Calculated properties

N solute at the bcc Mo Σ13 (431)[-111] STGB, interstitially segregated, 0.99 solute atoms per square nanometre by r2SCAN + Landauer transport (remark: this method missed its lab check on pure metals' clean boundaries; may not be converged) -> solute contribution to the specific grain boundary resistance 0.013 fΩ m², specific resistance 0.824 fΩ m², electron reflection coefficient R (mean) 49.4 %, specific Landauer conductance (per unit area) 0.5997 ×10¹⁵ S/m²
B at the Σ5(001) twist GB in fcc Rh, interstitially segregated, 2.77 solute atoms per square nanometre by LAK + Landauer transport (remark: the same calculation in r2SCAN missed its lab check on pure metals' clean boundaries; the solute changed the boundary's structure; the functionals differ widely on the added resistance; may not be converged) -> solute contribution to the specific grain boundary resistance 0.038 fΩ m², specific resistance 0.413 fΩ m², electron reflection coefficient R (mean) 49.7 %, specific Landauer conductance (per unit area) 1.205 ×10¹⁵ S/m²
Σ3 (112)[1-10] symmetric tilt grain boundary of CsCl-structured RuAl with substitutional Co on Al sites, boundary loaded with 4.59 solute atoms per nm² by PBEsol + Landauer transport (remark: the same calculation in r2SCAN missed its lab check on pure metals' clean boundaries; what a magnetic solute adds depends strongly on the functional; may not be converged) -> solute contribution to the specific grain boundary resistance 0.778 fΩ m², specific resistance 1.40 fΩ m², electron reflection coefficient R (mean) 65.7 %, specific Landauer conductance (per unit area) 0.4691 ×10¹⁵ S/m²
Si at the symmetric tilt GB in hcp Ru with boundary plane (11-21) and tilt axis [1-100], solute in place of Ru, solute density per area 2.39 nm⁻² by LAK + Landauer transport (remark: the same calculation in r2SCAN missed its lab check on pure metals' clean boundaries; the solute changed the boundary's structure; may not be converged) -> solute contribution to the specific grain boundary resistance 0.149 fΩ m², specific resistance 0.546 fΩ m², electron reflection coefficient R (mean) 46.2 %, specific Landauer conductance (per unit area) 0.8451 ×10¹⁵ S/m²
Cl-doped Σ13 (510)[001] symmetric tilt GB in fcc Cu, solute in place of Cu, solute density per area 3.07 nm⁻² by r2SCAN + Landauer transport (remark: this method missed its lab check on pure metals' clean boundaries; may not be converged) -> solute contribution to the specific grain boundary resistance 0.44 fΩ m², specific resistance 0.552 fΩ m², electron reflection coefficient R (mean) 38.4 %, specific Landauer conductance (per unit area) 0.6959 ×10¹⁵ S/m²
B interstitial at the Σ5 (310)[001] symmetric tilt GB of L12 Al3Sc, boundary loaded with 1.89 solute atoms per nm² by LAK + Landauer transport (remark: the same calculation in r2SCAN missed its lab check on pure metals' clean boundaries; may not be converged) -> solute contribution to the specific grain boundary resistance 0.27 fΩ m², specific resistance 2.08 fΩ m², electron reflection coefficient R (mean) 54.5 %, specific Landauer conductance (per unit area) 0.2623 ×10¹⁵ S/m²
Cl at the Σ5 (310)[001] symmetric tilt grain boundary in fcc Ir, substituting for Ir, 1.07 solute atoms per nm² by r2SCAN + Landauer transport (remark: this method missed its lab check on pure metals' clean boundaries; may not be converged) -> solute contribution to the specific grain boundary resistance 0.003 fΩ m², specific resistance 0.792 fΩ m², electron reflection coefficient R (mean) 61.8 %, specific Landauer conductance (per unit area) 0.7804 ×10¹⁵ S/m²
asymmetric Σ17 (1 -5 5)/(-7 -1 1) boundary between fluorite CoSi2 grains misoriented by 61.9° with carbon in interstitial boundary sites, rank 3 among 107 sites, lowest MLIP energy first, solute density 0.99 nm⁻² by LAK + Landauer transport (remark: the same calculation in r2SCAN missed its lab check on pure metals' clean boundaries; may depend on the cell's size; may not be converged) -> solute contribution to the specific grain boundary resistance 0.19 fΩ m², specific resistance 3.28 fΩ m², ⟨R⟩ for electrons impinging from the (1 -5 5) grain 72.3 %, ⟨R⟩ for electrons impinging from the (-7 -1 1) grain 71.9 %, specific Landauer conductance (per unit area) 0.2201 ×10¹⁵ S/m²
Mn substituting for Cu at the (211) twin boundary in θ-CuAl2, boundary loaded with 1.36 solute atoms per nm² by LDA + Landauer transport (remark: the same calculation in r2SCAN missed its lab check on pure metals' clean boundaries; may include another fault beside the boundary; what a magnetic solute adds depends strongly on the functional; the functionals differ on the solute's moment; may not be converged) -> solute contribution to the specific grain boundary resistance 0.134 fΩ m², specific resistance 0.984 fΩ m², electron reflection coefficient R (mean) 49.6 %, specific Landauer conductance (per unit area) 0.5042 ×10¹⁵ S/m²
P substituting for Ni at the Σ3 (112)[1-10] symmetric tilt grain boundary in CsCl-type NiAl, 1.24 solute atoms per nm² by LAK + Landauer transport (remark: the same calculation in r2SCAN missed its lab check on pure metals' clean boundaries; may not be converged) -> solute contribution to the specific grain boundary resistance 0.191 fΩ m², specific resistance 0.497 fΩ m², electron reflection coefficient R (mean) 34.2 %, specific Landauer conductance (per unit area) 0.6877 ×10¹⁵ S/m²
Ti substituting for Si at the (110) twin boundary in MnP-type NiSi, 1.47 solute atoms per nm² by PBEsol + Landauer transport (remark: the same calculation in r2SCAN missed its lab check on pure metals' clean boundaries; may not be converged) -> solute contribution to the specific grain boundary resistance 0.27 fΩ m², specific resistance 1.42 fΩ m², electron reflection coefficient R (mean) 46.7 %, specific Landauer conductance (per unit area) 0.3286 ×10¹⁵ S/m²